Calculated properties

1. reaction AlH(dmap)* → Al(dmap)* + H* on Al-terminated θ-CuAl2(001), dmap: 1-dimethylamino-2-propoxide: harmonic transition-state theory on RPBE//rev-vdW-DF2 (remark: the saddle has no imaginary mode on a rigid slab; the surface itself rearranges) log10 of the forward rate constant in s⁻¹ at 200 °C 6.3, log10 of the forward rate constant in s⁻¹ at 300 °C 7.4, log10 of the forward rate constant in s⁻¹ at 400 °C 8.2, log10 of the reverse reaction rate per site in s⁻¹ at unit coverages and 300 °C 9.3
2. transfer of one CH3CH(CH2)CH3 ligand from adsorbed Rh(CH3CH(CH2)CH3)(CO)2 onto the Al/Rh-terminated RhAl(110) surface to leave adsorbed Rh(CO)2: harmonic transition-state theory on optB88-vdW//rev-vdW-DF2 (remark: the same calculation in rev-vdW-DF2 missed its lab check on barriers) log10 of the forward rate constant in s⁻¹ at 200 °C 7.2, log10 of the forward rate constant in s⁻¹ at 300 °C 8.2, log10 of the forward rate constant in s⁻¹ at 400 °C 8.9, log10 of the reverse reaction rate per site in s⁻¹ at unit coverages and 300 °C 5.5